We ran r²SCAN with HSE06 band edges on C on O's site in Al2Mo3O12 (Pbcn) (site 8d at 0.02 0.18 0.42, in the growth that favours it most) (remark: further charges may be stable) and found that its formation energy with Fermi level at valence band top (charge +3) is -1.11 eV, its formation energy with Fermi level at valence band top (charge +2) is 0.53 eV, its formation energy with Fermi level at valence band top (charge +1) is 2.50 eV, its formation energy with Fermi level at valence band top (charge 0) is 6.02 eV, its formation energy with Fermi level at valence band top (charge -1) is 9.41 eV and its formation energy with Fermi level at valence band top (charge -2) is 14.23 eV.

We ran r²SCAN with HSE06 band edges on interstitial H in ZnRh2Se4 (Fd-3m) (remark: further charges may be stable) and found that its transition level above valence band (+1/-1) is 0.95 eV and its transition level below conduction band (+1/-1) is 0.38 eV.

When interstitial La in BaLa2O4 (Fd-3m) is calculated with r²SCAN with HSE06 band edges (remark: further charges may be stable), the unpaired electrons (charge +3) is 0.00 and the unpaired electrons (charge +2) is 1.

We ran r²SCAN+rVV10 on the (11-20) surface of K6MnS4 (P63mc) (ending in K over KS, from the bulk band edges) and found that its ionization potential is 2.5 eV.